Calculations on one Hf-for-Si substitution 1.9 Å deep in NbSi$_{2}$(10$\bar{1}$2) with Si termination with rev-vdW-DF2 yield a height of Hf above the clean surface's top atoms of -1.90 Å, a displacement of Hf from the lattice site of 0.11 Å, a distance from Hf to the nearest Nb of 2.70 Å, a distance from Hf to the nearest Si of 2.71 Å, a Bader charge of Hf of 1.00 e and a largest displacement of a host atom of 0.58 Å. With rev-vdW-DF2, we obtain for the C54-TiSi$_{2}$(111) slab with one Hf atom substituted at the Ti site 1.8 Å below its Si-terminated surface (axes a < b < c) (remark: the clean surface is partly reconstructed) a height of Hf above the clean surface's top atoms of -1.65 Å, a displacement of Hf from the lattice site of 0.10 Å, a distance from Hf to the nearest Si of 2.67 Å, a distance from Hf to the nearest Ti of 3.10 Å, a Bader charge of Hf of 1.25 e and a largest displacement of a host atom of 0.12 Å. Calculations on substitutional Hf at a site 4.6 Å below the Ta(110) surface with rev-vdW-DF2 yield a height of Hf above the clean surface's top atoms of -4.56 Å, a displacement of Hf from the lattice site of 0.01 Å, a distance from Hf to the nearest Ta of 2.91 Å, a Bader charge of Hf of 0.78 e and a largest displacement of a host atom of 0.07 Å.